Calculations on Y₂GeAt₂ in No. 166 with r²SCAN+rVV10 yield a distance to the next valence band of 0.00 eV.

Calculations on lead(II) iodate in No. 14 with r²SCAN yield a distance to the next valence band of 0.00 eV.